* ThK4O4 (space group P-1), (1 0 1) slab: r2SCAN (remark: perhaps lowered by a distortion) surface energy 0.3 J/m2
* Co2Fe2Ge (space group R-3m), (01-15) slab: r2SCAN surface energy 2.0 J/m2
* Mg2TeSe (space group P-4m2): r2SCAN shear modulus 15 GPa, Young's modulus 41 GPa
* HgAg2SiSeS3 (space group Cm): r2SCANh, of the electrons alone, at long wavelengths birefringence 0.142, refractive index 2.562